Q: What does r²SCAN give for MnNiAl2 [P4/mmm]?
A: The enthalpy of formation is -0.49 eV per atom.

Task: estimate the r²SCAN result for Ta3N [R-3c].
Answer: enthalpy of formation -0.72 eV per atom

Q: What does r²SCAN give for CaWON2 [Pna21]?
A: The enthalpy of formation is -1.59 eV per atom.

Task: estimate the r²SCAN result for Rb4CaO3 [Cc].
Answer: enthalpy of formation -1.54 eV per atom

Task: estimate the HSEsol result for KScSiS4 [C2/m].
Answer: enthalpy of formation -1.48 eV per atom

Q: What does r2SCAN+U give for RaNiO(O2) [Cmc21]?
A: The enthalpy of formation is -1.48 eV per atom.

Task: estimate the r2SCAN+rVV10 result for MnTe5 [Cmmm].
Answer: enthalpy of formation -0.15 eV per atom

Task: estimate the r²SCAN result for Ba2BiAlTe3Se2 [Cmc21].
Answer: enthalpy of formation -1.35 eV per atom

Task: estimate the r2SCAN+rVV10 result for InNbO2F2 [Pca21].
Answer: enthalpy of formation -2.65 eV per atom

Q: What does r²SCAN give for Co3AlO6 [Pc]?
A: The enthalpy of formation is -1.81 eV per atom.

Task: estimate the r²SCAN result for CsCuTe2S2 [P212121].
Answer: enthalpy of formation -0.48 eV per atom

Q: What does r²SCAN give for Cu3H2 [R-3c]?
A: The enthalpy of formation is 0.18 eV per atom.

Q: What does HSE give for CaHf2O5 [P21/c]?
A: The enthalpy of formation is -3.46 eV per atom.

Q: What does r2SCANh give for K7NaNb8O16F16 [P1]?
A: The enthalpy of formation is -3.15 eV per atom.

Task: estimate the HSE result for Cs4B6Bi3Sb8 [F23].
Answer: enthalpy of formation -0.20 eV per atom

Q: What does r2SCAN+rVV10 give for Ru3In2Sb5 [I4/mmm]?
A: The enthalpy of formation is -0.20 eV per atom.